Formula & Symmetry & System & Theory & Remark & Result \\
\hline
ordered In0.5Al1.5O3 & R3 & - & LDA & - & electron band mass 0.36 m_e \\
Ge5Si & R3 & In_Si (site 2 of 2), site fraction 1/4 & r²SCAN & doubtful: it includes the strain energy of another functional's geometry & substitutional energy 0.48 eV \\
GeSb2Se4 & R3m & neutral Ge_Se (next to 3 Ge), pure-element reservoirs, 28-atom supercell & SevenNet-l3i5 (machine-learned potential) & doubtful: it includes the strain energy of another functional's geometry & defect formation enthalpy ΔHf 1.18 eV \\
potassium rubidium cadmium chloride (K3RbCd4Cl12) & Im-3m & - & RPBE & doubtful: it includes the strain energy of another functional's geometry & E_form -1.38 eV atom⁻¹ \\